First-principles data

When Y<sub>2</sub>CoAgSb<sub>2</sub> (space group #160) is calculated with DFT-PBEsol, the stiffness matrix element C13 is 60.48 GPa, the stiffness matrix element C33 is 149.3 GPa, the stiffness matrix element C44 is 54.30 GPa and the polycrystalline Poisson's ratio ν (Hill average) is 0.276.
When Va<sub>Hg</sub><sup>0</sup> (next to 3 S and 1 Se) in ordered Hg<sub>0.5</sub>Zn<sub>0.5</sub>S<sub>0.5</sub>Se<sub>0.5</sub> (space group #156) (32-site supercell, all Δμ = 0 relative to the elemental phases) is calculated with DFT-PBE (remark: doubtful: it includes the strain energy of another functional's geometry), the formation energy E<sub>f</sub> is 1.0 eV.
When CoCu5 (space group P2/m) is calculated with MEAM (force field), the lowest ω<sub>opt</sub>(Γ) (< 0 if imaginary) is 101.5 cm^-1.
We ran PBEsol+U+D3 on Cu<sub>Zn</sub> in spinel ZnGa<sub>2</sub>O<sub>4</sub> (substituted fraction x = 1/4) and found that its theoretical max. energy gap near E<sub>F</sub> is 1.051 eV and its theoretical gap between the highest occupied and lowest unoccupied levels is 0.984 eV.
We ran RPBE on a sheet of MoS<sub>2</sub> and found that its EA is 4.2 eV.
We ran DFT-HSE06 on the Al<sub>5</sub>GaN<sub>6</sub> (10-10) surface (space group #157) (4.7-Å-thick slab) and found that its EA is 3.0 eV.
We ran DFT (LDA) on the CaF2-type CoSi<sub>2</sub> (111) surface (15.3-Å-thick slab) and found that its density of states within about 0.2 eV of the Fermi energy is 0.450 states/eV per atom.
We ran DFT-r2SCAN on Sc<sub>i</sub><sup>0</sup> in ScAlCO (space group #186) (supercell size: 32 atoms) (remark: doubtful: the moment doesn't fit the electron count, so bands are partly filled on this k-mesh) and found that its total magnetic moment per cell is 1.172 μ_B and its maximum site-projected spin moment is 0.430 μ_B.
When the fluorite-type LaH<sub>2</sub> (311) surface (10.1-Å-thick slab) is calculated with MACE-MPA-0 (machine-learned potential), the surface energy per unit area is 1.1 J/m2.
We ran DFT-HSE06 on Zn2TiSnO6 (space group R3) and found that its theoretical electronic band gap is 4.4 eV.
We ran optB88-vdW on NiClI (space group R3m) and found that its mean atomic volume is 25 Å³ per atom.
When the DyGa<sub>2</sub> (11-20) surface (space group #191) (4.3-Å-thick slab) is calculated with DFT-PBE, the theoretical electronic band gap is 0.0 eV.
We ran MACE-MPA-0 (machine-learned potential) on the IrCoAl<sub>2</sub> (110) surface (space group #225) (16.5-Å-thick slab) and found that its surface energy per unit area is 1.9 J/m2.
We ran DFT-PBE on the (001) surface of MnP-type ZrTe (space group Pnma) (3.5 Å film) and found that its mean NN distance is 2.944 Å, its slab thickness d between the centres of the outermost atoms is 2.535 Å and its minimum atomic pair distance r<sub>min</sub> is 2.944 Å.
We ran DFT-PBEsol on Ge<sub>N</sub> (next to 3 Ga and 1 In) in InGa<sub>3</sub>Al<sub>2</sub>N<sub>6</sub> (space group #156) (substituted fraction x = 1/18) (remark: doubtful) and found that its total magnetic moment per cell is 0.119 μ_B and its maximum site-projected spin moment is 0.030 μ_B.
When the (100) surface of monoclinic GaAlO3 (space group C2/m) (5.9 Å film) is calculated with DFT-PBEsol, the surface energy per unit area is 0.5 J/m2.